| Compound | Case | Method | Remark | Result |
|---|---|---|---|---|
| gaseous InH2(NEtMe) | name: (ethylmethylamido)dihydridoindium | binary-encounter-Bethe (BEB) theory on Hartree-Fock orbitals with an ωB97M-V threshold | not checked against measurements | maximum total electron-impact ionization cross section 15.4 Å²; electron energy at the peak of the ionisation cross section 75 eV |
| interstitial H near the interface of ZrO2/SiO2 on Si(001) | 6.5 Å into the Si from interface 1, the upper (001) face of Si against SiO2, bonded to 2 Si at charge +1, bonded to 1 Si at charge -1 | TASK | one site in one model; a metastable level in HSE06; its depth differs with its charge; the same calculation in HSE06 missed its lab check | +1/0 trap level above the silicon valence band edge 0.71 eV |
| substrate-free HfO₂ film 8 cation layers thick, cut parallel to the (1̄01) plane of the monoclinic P21/c crystal | 3 O replaced by 2 F apiece on each surface per 35 Å² cell | r²SCAN+rVV10 | not checked against measurements | mean bond length of F bound to 2 cations (inside the film) 2.18 Å; mean Bader charge of F bound to 2 cations (inside the film) -0.78 e |
| W substituting for one Rh atom at a depth of 2.3 Å in Al/Rh-terminated RhAl(110) | - | RPBE on rescaled rev-vdW-DF2 geometries | the same calculation in rev-vdW-DF2 missed its lab check on pure metals | E_f(W_Rh) with respect to solid W and Rh 3.57 eV; segregation energy E_seg with respect to the same type of site at a depth of 4.3 Å (negative if this site is favoured) 0.18 eV |